DFT results

crystal & symmetry & functional & remark & result \\
\hline
ScFe2 & Fd-3m & r2SCAN & - & scandium electric field gradient (Vzz) 0.00 ×10²¹ V/m²; iron electric field gradient (Vzz) -5.49 ×10²¹ V/m²; electric field gradient asymmetry η at the iron nucleus 0.00 \\
RbTlNpTe3 (rubidium thallium neptunium telluride) & P21/m & r2SCAN+rVV10 & - & density of states at the Fermi level with spin-orbit coupling 0.44 per eV per atom \\
NiGa2Se4 (nickel gallium selenide) & P1 & r2SCAN & - & elastic constant C44 15.9 GPa; elastic constant C55 35.4 GPa; elastic constant C66 17.3 GPa; elastic constant C14 5.0 GPa; elastic constant C15 2.4 GPa; elastic constant C16 -6.4 GPa \\
CaCuSe2TeY & Cmcm & r2SCAN+rVV10 & - & number of 4d electrons per yttrium atom in filled states 1.9; number of 3d electrons per copper atom in filled states 9.8; normalized first moment of the occupied Cu 3d projected density of states about the VBM -2.39 eV; number of 5s electrons per tellurium atom in filled states 1.8; normalized first moment of the occupied Te 5s projected density of states about the VBM -11.33 eV; number of 5p electrons per tellurium atom in filled states 4.9 \\
Ca-Au-Zn compound Ca2Au5Zn5 & Pmmm & r2SCAN & - & ⟨q_Bader⟩(Ca) 1.45 e; ⟨q_Bader⟩(Au) -0.80 e; ⟨q_Bader⟩(Zn) 0.22 e \\
Hf-Pt-Au-Zn compound Hf3Pt2AuZn3 & P-62m & r2SCAN & - & average volume of hafnium atoms by Bader partitioning 13.6 Å³; average volume of platinum atoms by Bader partitioning 24.4 Å³; average volume of gold atoms by Bader partitioning 22.9 Å³; average volume of zinc atoms by Bader partitioning 14.2 Å³ \\
Ba-Au-Ga compound Ba2AuGa3 & Fmmm & r2SCAN & - & number of 5p electrons per barium atom in filled states 6.0; occupied Ba 5p band center relative to the Fermi level -13.76 eV; number of 5d electrons per gold atom in filled states 9.7; occupied Au 5d band center relative to the Fermi level -4.60 eV; number of 4s electrons per gallium atom in filled states 1.3; occupied Ga 4s band center relative to the Fermi level -6.15 eV \\
Co2O14P4Si & C2/c & r2SCAN+U & - & number of 2p electrons per oxygen atom in filled states 5.0; normalized first moment of the occupied O 2p projected density of states about the VBM -4.13 eV \\
KNaO4Te & P21/m & r2SCAN & - & me*[010] 0.60 m0; electron effective mass at 5° from the normal to the bc plane 0.68 m0; electron mass 5° off the c-axis 0.74 m0 \\
Ni-Cu compound Ni5Cu6 & C2/m & r2SCAN & - & ΔEf 0.05 eV atom⁻¹ \\
MgIr4Si6 & I-42m & r2SCAN & - & small-sphere absorption in water over the 400–700 nm range 8.4 μm²/μm³; small-sphere absorption in water over the 700–1350 nm range 7.4 μm²/μm³ \\
Ti-Ir-Al compound TiIr2Al3 & Pmc21 & r2SCAN & - & ⟨q_Bader⟩(Ti) 1.50 e; ⟨q_Bader⟩(Ir) -3.65 e; ⟨q_Bader⟩(Al) 1.94 e \\
ErFe6Ge6 (erbium iron germanide) & P6/mmm & r2SCAN & - & real part of the relative permittivity at 633 nm 5.8; ε2 at 633 nm 22 \\
CH7N7O4 & P-1 & r2SCAN+rVV10 & - & number of 2p electrons per nitrogen atom in filled states 3.2; normalized first moment of the occupied N 2p projected density of states about the VBM -5.04 eV \\
Pb2ZnSi2O7 & P-421m & r2SCAN & - & number of 3p electrons per silicon atom in filled states 0.9; normalized first moment of the occupied Si 3p projected density of states about the VBM -4.57 eV; number of 2p electrons per oxygen atom in filled states 5.1; normalized first moment of the occupied O 2p projected density of states about the VBM -2.87 eV \\
LiO11P3V2 & C2 & r2SCAN+U & - & atomic volume 11.6 Å3/atom \\
C6H10Cl6N4Sn & P21/c & r2SCAN+rVV10 & - & ⟨q_Bader⟩(Sn) 2.15 e; ⟨q_Bader⟩(C) 0.65 e; ⟨q_Bader⟩(N) -1.34 e; ⟨q_Bader⟩(H) 0.32 e; ⟨q_Bader⟩(Cl) -0.64 e \\
Zr-Pd-Al compound Zr2Pd2Al & C2/c & r2SCAN & metallic, and in good metals electrons carry most of the heat & B/G 3.57; longitudinal sound velocity vL 5.04 km s⁻¹; transverse wave speed cT 2.27 km s⁻¹; average acoustic velocity 2.56 km s⁻¹; θ_Debye 291 K; amorphous limit of the lattice thermal conductivity 0.77 W/(m·K) \\
Sc5Pt2As (scandium platinum arsenide) & I4/mcm & r2SCAN & - & ΔEf -1.10 eV atom⁻¹ \\
Ba2Cu2Cm2Ti2O11 & P4/mmm & r2SCAN & - & electron effective mass 1.10 m0 \\
Mg-Pd-Pt compound Mg5Pd6Pt & Immm & r2SCAN & - & plasma frequency ωp 4.90 eV; rms band velocity at the Fermi level 7.35 ×10⁵ m/s; λ × ρ0 15.9 ×10⁻¹⁶ Ω m²; minimum plasma frequency 4.26 eV; largest intraband plasma frequency 5.42 eV; ρλ product along the best axis 12.4 ×10⁻¹⁶ Ω m² \\
Ba-Sr compound BaSr8 & C2/m & r2SCAN & - & number of 5p electrons per barium atom in filled states 6.0; occupied Ba 5p band center relative to the Fermi level -14.62 eV \\
Cl2MnO6Rb2V2 & Iba2 & r2SCAN+U & - & ΔEf -2.28 eV atom⁻¹ \\
Rb3KTh2Se6 & C2/m & r2SCAN+rVV10 & - & normalized first moment of the occupied Th 5f projected density of states about the VBM -1.02 eV; number of 4p electrons per selenium atom in filled states 4.8; normalized first moment of the occupied Se 4p projected density of states about the VBM -1.37 eV \\
Mn2Ge (manganese germanide) & P-62m & r2SCAN & - & number of 3d electrons per manganese atom in filled states 5.8; occupied Mn 3d band center relative to the Fermi level -2.50 eV; number of 4s electrons per germanium atom in filled states 1.5; occupied Ge 4s band center relative to the Fermi level -9.69 eV; number of 4p electrons per germanium atom in filled states 3.3; occupied Ge 4p band center relative to the Fermi level -3.93 eV \\
MgMnNi2C (magnesium manganese nickel carbide) & P4/mmm & r2SCAN & - & real part of the relative permittivity at 633 nm -0.30; ε2 at 633 nm 22 \\
Nd3Tl & Pm-3m & r2SCAN & - & wavelength of the dip in reflectivity 400 nm; reflectance at the dip 39 % \\
Ba2Cu2IrO6 & C2/m & r2SCAN+U & - & magnitude of the Ir spin magnetic moment with spin-orbit coupling 0.84 μB; magnitude of the O spin magnetic moment with spin-orbit coupling 0.12 μB \\
Sr-Ag-In compound Sr3Ag4In4 & Immm & r2SCAN & - & wavelength of the dip in reflectivity 470 nm; reflectance at the dip 56 % \\
CaZn2Si2 (calcium zinc silicide) & P4/nmm & r2SCAN & - & calcium electric field gradient (Vzz) 1.09 ×10²¹ V/m²; electric field gradient asymmetry η at the calcium nucleus 0.00; unsigned quadrupole coupling constant (QCC) of Ca 1.08 MHz; maximum calcium nuclear quadrupole resonance (NQR) frequency 0.231 MHz \\
Mg-Pd-Zn compound Mg3Pd6Zn & P21/m & r2SCAN & - & Pd 4d partial density of states at the Fermi level per eV per Pd atom 0.19; Zn 3d partial density of states at the Fermi level per eV per Zn atom 0.006 \\
AsFeP & Pmn21 & r2SCAN & - & elastic constant C11 291 GPa; elastic constant C12 110 GPa; elastic constant C13 30.8 GPa; elastic constant C22 381 GPa; elastic constant C23 74.7 GPa; elastic constant C33 423 GPa \\